Simulation summary

tetragonal V$_2$WO$_6$ (P4$_2$/mnm), (001) surface plane, 12.9 Å film by DFT-r2SCAN => magnetic moment 0.41 μB per atom
orthorhombic Ag$_8$VTi$_5$ (Cmmm) by DFT-r2SCAN (remark: not the ground state; doubtful) => magnetic moment 0.17 μB per atom
tetragonal GaInFeSe$_4$ (I$\bar{4}$) by TM => magnetic moment 0.57 μB per atom
tetragonal Au$_2$PdCr (P4/mmm) by LDA (VWN) => magnetic moment 1.03 μB per atom
Ti4Fe2As3 (Amm2) by DFT (LDA) => magnetic moment 0.26 μB per atom
tetragonal NiCrN$_2$ (I$\bar{4}$2d), (110) surface plane, 9.1 Å film by DFT (LDA) => magnetic moment 0.00 μB per atom
rhombohedral NiPt$_3$ (R$\bar{3}$m), (11$\bar{2}$0) surface plane, 5.4 Å film by DFT-HSE06 => magnetic moment 0.67 μB per atom
FeCo3Pt (P21/m), (010) surface, 5.4 Å film by DFT-r2SCAN => magnetic moment 1.88 μB per atom
Mn3Pt (Pm-3m), (311) surface, 4.3 Å film by DFT-PBEsol (remark: doubtful) => magnetic moment 1.15 μB per atom
monoclinic V$_2$Hf$_3$S$_{10}$ (C2/m), two-dimensional structure, 1 layer by DFT (LDA) => magnetic moment 0.13 μB per atom
Rb2CrCl4 (I4/mmm) by TM => magnetic moment 0.57 μB per atom
tetragonal Ti$_2$FeSi$_2$ (P4/mbm) by HISS => magnetic moment 0.39 μB per atom
tetragonal Os$_2$ErSi$_2$ (I4/mmm) by DFT-HSE06 => magnetic moment 0.63 μB per atom
monoclinic VBaAs$_2$O$_8$ (C2/m) by r²SCAN+SOC => magnetic moment 0.08 μB per atom
cubic AlFeMnV (F$\bar{4}$3m), (110) surface plane, 4.0 Å film by DFT-r2SCAN (remark: doubtful) => magnetic moment 0.75 μB per atom
Ni$_5$Pd$_2$Co$_2$, (100)-oriented film, about 10 Å thick (on the ordered crystal's own axes), with Mn for the outermost Co by DFT-PBEsol => magnetic moment 1.08 μB per atom
tetragonal Ni$_5$FeMn$_4$ (P4/mmm) by r²SCAN+rVV10 => magnetic moment 2.25 μB per atom
CuC4N6 (P42/mnm) by vdW-DF-cx => magnetic moment 0.09 μB per atom
trigonal GaFeCsF$_6$ (P312) by DFT (LDA) => magnetic moment 0.44 μB per atom
scheelite-type PrAsO$_4$, (001) surface plane, 5.7 Å film by PBEsol+SOC => magnetic moment 0.33 μB per atom
MnCuGa (P-62m) by DFT-HSE06 => magnetic moment 1.37 μB per atom
monoclinic TiHfMoNbO$_8$ (P2) by DFT-r2SCAN => magnetic moment 0.25 μB per atom
trigonal VMnKF$_6$ (P312) by r²SCAN+rVV10 => magnetic moment 0.78 μB per atom
cubic Pd$_2$GdCd (Fm$\bar{3}$m) by DFT-PBEsol => magnetic moment 1.78 μB per atom
NiFe (P4/nmm), (100) surface, 7.3 Å film by vdW-DF-cx => magnetic moment 1.66 μB per atom
trigonal Ni$_8$Co$_3$Fe (P$\bar{3}$1m), (10$\bar{1}$0) surface plane, 11.0 Å film by DFT (LDA) => magnetic moment 1.05 μB per atom
orthorhombic Ni$_3$Fe$_2$Mn (Amm2), (010) surface plane, 3.4 Å film by BEEF-vdW => magnetic moment 2.02 μB per atom
monoclinic MoZnF$_6$ (C2/m), two-dimensional structure, 1 layer by DFT (LDA) => magnetic moment 0.25 μB per atom
monoclinic Pt$_2$VSSe$_5$ (Cm), two-dimensional structure, 1 layer by MVS => magnetic moment 0.11 μB per atom
rhombohedral Cr$_2$Ti$_2$CN$_3$ (R$\bar{3}$m) by DFT-HSE06 => magnetic moment 0.61 μB per atom
orthorhombic Ni$_3$Fe$_2$Mn$_5$ (Cmmm), (110) surface plane, 6.9 Å film by DFT-PBEsol (remark: doubtful) => magnetic moment 1.75 μB per atom
tetragonal CeSbTe (P4/nmm) by WC => magnetic moment 0.20 μB per atom